Computed values

SnGe2Si2 (Cm), As substituting for Si (site 3 of 4), 1 in 12
functional: PET-OMat-S (machine-learned potential)
ΔE$_{sub}$: 0.08 eV

GaIn$_3$SSe$_3$ (#156), neutral Se-on-S antisite, pure-element reservoirs, 32-atom supercell
functional: PBE+D3(BJ)
formation energy E$_f$: 0.25 eV

Sn4S5Se3 (P1), Sb substituting for S (site 5 of 5), 1 in 10
functional: vdW-DF-C09
remark: doubtful: it includes the strain energy of another functional's geometry
ΔE$_{sub}$: 1.82 eV

GeSiSn$_2$ (#160)
functional: GFN1-xTB (tight binding)
bulk modulus B: 67 GPa

titanium disulfide (#164), nanosheet, 5-layer
functional: PBE+D3(BJ)
mean nearest-neighbor separation: 2.412 Å
vertical distance between the top and bottom atoms: 25.15 Å
average layer spacing d$_{avg}$: 5.568 Å

1T-hafnium disulfide (#164), nanosheet, 3-layer
functional: r²SCAN
VBM depth below vacuum: 6.64 eV

CGeSi$_2$ (#160), (11-20) surface, d$_{slab}$ = 5.3 Å
functional: PW91
remark: doubtful: it includes the strain energy of another functional's geometry
surface formation energy: 1.23 J/m^2

C$_3$GeSi$_3$Sn (#6)
functional: LDA
density of states within about 0.4 eV of the Fermi energy: 0.085 states/eV per atom